Simulation summary

bond-order (force field) gives Cd4Te3Se in P-43m, cubic an energy of mixing from CdTe and CdSe in the F-43m structure of 9.449 meV/atom.